Simulation summary

Formula	Space group	System	Method	Remark	Result
monoclinic InGaZnO4	P2/m	O vacancy next to H at an interstitial site (V_O–H_i), row-ordered Ga/Zn, charge state +1, Cs symmetry	PBEsol at r²SCAN's lattice	-	length of the H–Ga bond at the defect center in a supercell of 84 lattice sites with single-k-point sampling 1.814 angstrom
3C-GaP	-	H at an interstitial site (H_i), q = -1, C3v	PBEsol at r²SCAN's lattice	-	length of the H–Ga bond at the defect center in a supercell of 64 lattice sites with single-k-point sampling 1.740 angstrom
beta-Ga2O3	C2/m	O vacancy next to H at an interstitial site (V_O–H_i), O site with CN = 3, q = +1, Cs defect geometry	PBEsol at r²SCAN's lattice	the H fills the vacancy	H–Ga bond length at the defect 1.637 angstrom
CuAu-I ordered In0.5Ga0.5As	-	As vacancy next to H at an interstitial site (V_As–H_i), mostly random alloy modeled as a (001) monolayer superlattice of In and Ga, 0 charge state, Cs point symmetry	HSE06 at r²SCAN's lattice	the structure may be metastable in r2SCAN	length of the H–Ga bond at the defect center in a supercell of 64 lattice sites with single-k-point sampling 1.573 angstrom
alpha-GaN	-	As substitutional on N next to H at an interstitial site (As_N–H_i), charge state -1, Cs symmetry	PBEsol at r²SCAN's lattice	-	shortest H–Ga bond length at the defect 1.626 angstrom
zinc-blende GaAs	F-43m	H at an interstitial site (H_i), q = -1, C3v	PBEsol at r²SCAN's lattice	-	length of the H–Ga bond at the defect center in a supercell of 64 lattice sites with single-k-point sampling 1.676 angstrom